{"formula": "scandium–molybdenum neutral-atom pair in isolation", "case": "zero of energy at infinitely separated atoms, lowest electronic state obtained", "xc": "scalar-relativistic PBE0", "remark": "not checked against measurements", "interatomic potential energy U(r) at r = 2 Å [eV]": -1.050}
{"formula": "krypton–thallium neutral-atom pair in isolation", "case": "zero of energy at infinitely separated atoms, lowest electronic state obtained", "xc": "scalar-relativistic MP2", "remark": "not checked against measurements; lacks spin-orbit coupling, which matters here", "interatomic potential energy U(r) at r = 1.1 Å [eV]": 169.9, "interatomic potential energy U(r) at r = 1.2 Å [eV]": 112.9, "interatomic potential energy U(r) at r = 1.3 Å [eV]": 76.52, "interatomic potential energy U(r) at r = 1.4 Å [eV]": 52.65, "interatomic potential energy U(r) at r = 1.5 Å [eV]": 36.62, "interatomic potential energy U(r) at r = 1.6 Å [eV]": 25.69}
{"formula": "an isolated pair of neutral Be and Os atoms", "case": "lowest electronic state found, relative to the separate atoms", "xc": "scalar-relativistic r2SCAN", "remark": "not checked against measurements; lacks spin-orbit coupling, which matters here", "interatomic potential energy U(r) at r = 0.7 Å [eV]": 158.0, "interatomic potential energy U(r) at r = 0.8 Å [eV]": 94.05, "interatomic potential energy U(r) at r = 0.9 Å [eV]": 56.69, "interatomic potential energy U(r) at r = 1 Å [eV]": 34.85, "interatomic potential energy U(r) at r = 1.1 Å [eV]": 21.18, "interatomic potential energy U(r) at r = 1.2 Å [eV]": 12.84}
{"formula": "germanium–lead neutral-atom pair in isolation", "case": "zero of energy at infinitely separated atoms, lowest electronic state obtained", "xc": "scalar-relativistic LDA", "remark": "not checked against measurements", "interatomic potential energy U(r) at r = 0.8 Å [eV]": 573.2, "interatomic potential energy U(r) at r = 0.9 Å [eV]": 350.1, "interatomic potential energy U(r) at r = 1 Å [eV]": 214.8}
{"formula": "fluorine–titanium neutral-atom pair in isolation", "case": "zero of energy at infinitely separated atoms, lowest electronic state obtained", "xc": "scalar-relativistic Hartree-Fock", "remark": "not checked against measurements", "interatomic potential energy U(r) at r = 0.9 Å [eV]": 49.44, "interatomic potential energy U(r) at r = 1 Å [eV]": 30.50, "interatomic potential energy U(r) at r = 1.1 Å [eV]": 18.03, "interatomic potential energy U(r) at r = 1.2 Å [eV]": 9.620, "interatomic potential energy U(r) at r = 1.3 Å [eV]": 4.058, "interatomic potential energy U(r) at r = 1.4 Å [eV]": 0.562}
{"formula": "an isolated pair of neutral P and Tl atoms", "case": "lowest electronic state found, relative to the separate atoms", "xc": "scalar-relativistic PBE0", "remark": "not checked against measurements", "interatomic potential energy U(r) at r = 0.6 Å [eV]": 992.1, "interatomic potential energy U(r) at r = 0.7 Å [eV]": 597.2, "interatomic potential energy U(r) at r = 0.8 Å [eV]": 363.9, "interatomic potential energy U(r) at r = 0.9 Å [eV]": 223.5}
{"formula": "an isolated pair of neutral Cr and I atoms", "case": "lowest electronic state found, relative to the separate atoms", "xc": "scalar-relativistic MP2", "remark": "not checked against measurements; less sure, as one determinant describes the pair poorly", "interatomic potential energy U(r) at r = 0.4 Å [eV]": 3841.8}
{"formula": "titanium–arsenic neutral-atom pair in isolation", "case": "zero of energy at infinitely separated atoms, lowest electronic state obtained", "xc": "scalar-relativistic r2SCAN", "remark": "not checked against measurements; r2SCAN's free Ti atom has a configuration that isn't the lowest in CCSD(T)", "interatomic potential energy U(r) at r = 0.9 Å [eV]": 168.7, "interatomic potential energy U(r) at r = 1 Å [eV]": 107.6, "interatomic potential energy U(r) at r = 1.1 Å [eV]": 68.10, "interatomic potential energy U(r) at r = 1.2 Å [eV]": 43.37, "interatomic potential energy U(r) at r = 1.3 Å [eV]": 27.64, "interatomic potential energy U(r) at r = 1.4 Å [eV]": 17.10}